We ran r²SCAN on elpasolite K2NaInF6 and found that its density is 3.52 g/cm³, its energy above competing phases is 10 meV/atom and its cohesive energy is 4.04 eV/atom.
We ran r2SCAN+rVV10 on CaSnSe2 (space group P4/mmm) and found that its magnetic moment is 0.00 μB per atom.